Simulation summary

According to DFT (r2SCAN), Ca3TeO6 [P21/c] has a specific heat at constant volume at 298 K of 0.562 J g⁻¹ K⁻¹.
According to r2SCAN+rVV10, CdI2-type SiS2 has a specific heat at constant volume at 298 K of 0.671 J g⁻¹ K⁻¹.
At the DFT (r2SCAN) level, Al2BiLaO6 [Imm2, orthorhombic] shows a specific heat at constant volume at 298 K of 0.378 J g⁻¹ K⁻¹.
According to DFT (r2SCAN), Ba3SiO5 [I4/mcm, tetragonal] has a specific heat at constant volume at 298 K of 0.347 J g⁻¹ K⁻¹.
At the DFT (r2SCAN) level, KNa2YSi6O15 [Imma] shows a specific heat at constant volume at 298 K of 0.706 J g⁻¹ K⁻¹.
At the DFT (r2SCAN) level, B3 BeS shows a specific heat at constant volume at 298 K of 0.876 J g⁻¹ K⁻¹.
According to r2SCAN+rVV10, NbAgRb2S4 [Fddd, orthorhombic] has a specific heat at constant volume at 298 K of 0.368 J g⁻¹ K⁻¹.
According to r2SCAN+rVV10, LiH2F3 [Pnma, orthorhombic] has a specific heat at constant volume at 298 K of 1.38 J g⁻¹ K⁻¹.
According to DFT (r2SCAN), RbF·H2O [Pnma, orthorhombic] has a specific heat at constant volume at 298 K of 0.638 J g⁻¹ K⁻¹.
At the DFT (r2SCAN) level, K2Sn(OH)6 [R-3] shows a specific heat at constant volume at 298 K of 0.731 J g⁻¹ K⁻¹.
According to DFT (r2SCAN), IrPTe [P2_13, cubic] has a specific heat at constant volume at 298 K of 0.191 J g⁻¹ K⁻¹.
According to DFT (r2SCAN), NaSmS2 [R-3m] has a specific heat at constant volume at 298 K of 0.394 J g⁻¹ K⁻¹.